Simulation summary

HSE06 predicts that monoclinic SnGeSi₆ (Pm, #6) has a formation energy referenced to the P2/m phases of SnSi₃ and GeSi₃ of 3.075 meV/atom.